First-principles data

rhombohedral Pt₃Y₂Si (R-3m), in the unit cell of Y₂Rh₃Si by HSE12s → computed band gap 0.00 eV
tetragonal GaCaN (P4/nmm) by HISS → computed band gap 0.00 eV
tetragonal Li₂O (P4₂/mnm), uniaxially strained by -1.5% along [100] by HSE06 → computed band gap 5.21 eV [experimental value: unstrained Li2O (Fm-3m): band gap 8.0 eV (single crystal)]
Ca4BiTe2Br (I4/mmm), at 1 GPa by PBEsol0 → computed band gap 2.22 eV
tetragonal Rh₂BaAsP (I4mm) by HSE06 → computed band gap 0.00 eV
rhombohedral SnB₂TiO₆ (R-3), (11-20) plane strained biaxially by +0.8% by HSE06 → computed band gap 3.23 eV
orthorhombic Co₂ZnMg₂O₅ (Imm2) by PBEsol+U → computed band gap 1.13 eV
monoclinic Nb₂PdS₆ (C2/m) by HISS (remark: doubtful) → computed band gap 0.42 eV
trigonal Zn₂MgF₆ (P-31m) by PBEsol+U → computed band gap 5.08 eV
rhombohedral Ga₃InP₃As (R3m), (0001) biaxial strain, ε_∥ = -1.5%, ε_⊥ = 0 by evGW@r2SCAN → computed band gap 1.47 eV
orthorhombic PbZr₃ (Cmcm) by PBEsol → computed band gap 0.00 eV [experimental value: PbZr3 (A15, Pm-3n): band gap 0 eV (a metal, no gap)]
ScPt2Cd (I-4m2), on the lattice of ScPt2In by r2SCAN+D3(BJ)-ATM+SOC → computed band gap 0.00 eV
monoclinic Al₄Se₃STe₂ (C2) by HISS → computed band gap 2.19 eV
orthorhombic MoLaN₃ (Pmc2₁), uniaxially strained by +0.8% along [010] by DD-RSH-CAM+SOC → computed band gap 1.69 eV
orthorhombic PtPd₂MnO₆ (Cmmm), (001) biaxial strain, ε_∥ = +1.5%, ε_⊥ = 0 by PBEsol → computed band gap 0.00 eV
K5NaO2Po (P4/mmm) by r²SCAN → computed band gap 0.95 eV